1. Ga at the Σ3 (110) twist grain boundary in bcc Mo, substituting on the most compressed Mo site, one solute atom per 0.84 nm²: r²SCAN (remark: this method missed its lab check) ΔE_seg (bulk Mo substitutional reference, negative = exothermic segregation) 0.11 eV
2. Y at the Mo(001)/TiN(001) coincidence interface, one solute atom per 0.79 nm², with TiN strained -0.7% and -0.7% to fit a 8:9 surface-cell match at 45° rotation: GGA-PBEsol (remark: not checked against measurements; an idealized interface, with no sites tried inside the TiN) solute segregation energy to the lowest-energy site from a substitutional site in bulk Mo (negative if bound) -2.47 eV
3. Sn solute atom at a CSL interface of Mo(110) and Ru(0001), one impurity atom per 1.05 nm², near-coincidence match of 15:16 surface cells, in-plane rotation 24.7°, misfit accommodated by straining the ruthenium 3% and 0.9%: RPBE (remark: not checked against measurements; an idealized interface, with no sites tried inside the Ru) solute segregation energy to the lowest-energy site from a substitutional site in bulk Mo (negative if bound) -0.46 eV
4. Ar at the Mo(110)/bcc Ta(110) coincidence interface, substitution at the Mo site under greatest compression, one solute per 0.63 nm², 9:8 surface-cell ratio, relative rotation 19.5°, Ta under 1.1% and 1.1% strain: r²SCAN (remark: not checked against measurements; an idealized interface, with no sites tried inside the Ta; an atom of the conductor has entered the other material) ΔE_seg (bulk Mo substitutional reference, negative = exothermic segregation) 0.03 eV